formula; space group; system; functional; remark; result
the aqueous cleavage of the Si-O bond of SiH2(OSiH3)-OSiH3 (a cluster model of hydrogen silsesquioxane) by HF; -; 3 further explicit waters, etchant at 1 mol/L, associative path; DLPNO-CCSD(T)/CBS//B3LYP-D4 plus ωB97M-V/SMD solvation; this method missed its lab check; "Gibbs energy barrier at 25 °C (largest rise from the reactants or any minimum reached first) 65.8 kJ/mol; log10 of the Eyring rate per bond in s⁻¹ (25 °C, 1 mol/L of etchant) 1.3"
the gas-phase dissociative ionization e⁻ + PCl2(OiPr) → PCl(OiPr) + Cl⁺ + 2 e⁻; -; -; CCSD(T)//ωB97X-D3(BJ); not checked against measurements; thermochemical threshold energy at 0 K 16.45 eV
the reaction CH3Cl* → CH3* + Cl* on Ru/Si-terminated CsCl-type RuSi(110); -; -; optB88-vdW//rev-vdW-DF2; the same calculation in rev-vdW-DF2 missed its lab check; "activation barrier from the adsorbed reactant 1.16 eV; energy of the transition state relative to the gas-phase reactant 0.67 eV"
TaN; P-6m2; randomly placed C atoms on N sites, 2.9 per 100 lattice sites, or 6% of the N sites; DFT-PBEsol; -; "typical distance from C to the nearest C 4.67 Å; typical distance from C to the nearest N 2.87 Å; typical distance from C to the nearest Ta 2.21 Å; typical distance from N to the nearest N 2.87 Å; typical distance from N to the nearest Ta 2.21 Å; typical distance from Ta to the nearest Ta 2.87 Å"